Calculated properties

Formula, Symmetry, Case, Method, Remark, Defect formation energy [eV]
La-Ir-Cu-Ga compound La2Ir4CuGa3, P-4m2, "Ga_{Ir}⁰ center (site 1 of 3), 30-atom cell, from the pure elements", vdW-DF, doubtful: it includes the strain energy of another functional's geometry, 1.09
SbP, P-1, "P_{i}⁰ center, 36-atom cell, Sb-rich", DFT (LDA), -, 0.85
lanthanum bismuth oxide La2BiO5, C2, "O_{i}⁰ center, 32-atom cell, from the pure elements", DFT-HSE06, doubtful: a reported test of magnetic order or of stability may not show what is said of it, -0.84
calcium yttrium zirconium phosphide CaY2ZrP4, P2/m, "V_{Y}⁰ center (site 1 of 2), 32-atom cell, from the pure elements", MS-PBEl, doubtful: it includes the strain energy of another functional's geometry, 6.47
ordered Ta0.5Nb0.5W2Mo, P-4m2, "B_{i}⁰ center, 32-atom cell, from the pure elements", r2SCAN+SOC, doubtful: it includes the strain energy of another functional's geometry, 1.82
SnGe6STe6, Cm, "Te_{Ge}⁰ center (site 5 of 6), 42-atom cell, from the pure elements", DFT-PBEsol, -, 1.21
In7P2As4Sb, R3m, "neutral Sb-on-As antisite (site 3 of 4), 42-atom cell, from the pure elements", DFT-r2SCAN, -, 0.48
In5GaAs3Sb3, P3m1, "V_{In}⁰ center (site 5 of 5), 36-atom cell, from the pure elements", DFT-PBEsol, doubtful, 1.93